Calculated properties

ε-FeSi
functional: DFT (PBEsol)
ρ: 6.517 g/cm^3
nearest-neighbor distance averaged over all atoms: 2.261 Å
lattice parameter along the a axis: 4.406 Å
⟨d⟩ from the Fe site to its 13 NNs: 2.520 Å
experiment: density 6.21 g/cm³ (cubic), a = 4.49 Å (cubic)

Co₃NiAl₄ [R3, rhombohedral], -0.5% strain applied along the [112̄0] axis
functional: CHGNet 0.3.0 (machine-learned potential)
total energy per atom referenced to zero strain: 0.110 meV atom⁻¹
uniaxial tensile stress (negative in compression): -0.591 GPa

CoAg [P-6m2]
functional: DFT-LDA
magnetic moment: 0.84 μ_B/atom

KScTi₂O₆ [Pmm2, orthorhombic]
functional: r2SCAN meta-GGA
theoretical E_g: 3.39 eV

Y2PCl3 [P4/mmm]
functional: DFT (PBEsol)
density of states within about 0.2 eV of the Fermi energy: 0.241 states/eV per atom

NbVS3Te [P3m1]
functional: DFT-LDA
ΔH_f: -0.98 eV atom⁻¹

GeAsSe, 2D sheet, in-plane ε_xx = ε_yy = +3%
functional: DFT (PBEsol)
ionisation energy: 5.70 eV

NiCu [P4/nmm, tetragonal]
functional: DFT (PBE)
lattice parameter along the a axis: 2.525 Å
c lattice constant: 7.152 Å
ρ: 8.906 g/cm^3
nearest-neighbor distance averaged over all atoms: 2.492 Å

Li2AsPS6 [Cm], +3% biaxial strain in the (100) plane, other dimensions held
functional: r2SCAN meta-GGA
total energy per atom referenced to zero strain: 3.854 meV atom⁻¹
mean in-plane normal stress in the tension-positive convention: 0.941 GPa

CaPbTe2 [P4/mmm], +0.8% biaxial strain in the (001) plane
functional: DFT (PBE)
theoretical E_g: 1.07 eV

CdZnSe₂ [P3m1, trigonal]
functional: r2SCAN+D3(BJ)
ΔH_f: -0.75 eV atom⁻¹

GaAl₃N₄ [P4̄m2, tetragonal], under biaxial strain of -2.4% in the (110) plane
functional: CHGNet 0.3.0 (machine-learned potential)
wavenumber of the lowest-lying optical phonon at the Brillouin zone centre (negative if imaginary): 152.8 cm⁻¹

L12 ScAl₃ [Pm3̄m, cubic], pressure: 4 GPa
functional: DFT (PBEsol)
density of states within about 0.2 eV of the Fermi energy: 0.310 states/eV per atom
average electron speed at the Fermi level: 7.476 10⁵ m/s

CoAg₃ [P6̄m2, hexagonal], under biaxial strain of +2% in the (0001) plane
functional: RPBE
density of states within about 0.2 eV of the Fermi energy: 0.743 states/eV per atom
average electron speed at the Fermi level: 4.317 10⁵ m/s
spin polarization near the Fermi level: -60.28 %
largest on-site spin moment: 1.890 μ_B

Co₂PGe [P6̄m2, hexagonal]
functional: DFT (PBE)
density of states within about 0.2 eV of the Fermi energy: 0.571 states/eV per atom
average electron speed at the Fermi level: 5.186 10⁵ m/s

SnGeSe₂, 2D sheet, in-plane ε_xx = ε_yy = +4.8%
functional: HSE06 hybrid DFT
theoretical smallest valence-to-conduction band gap at the same k-point: 1.956 eV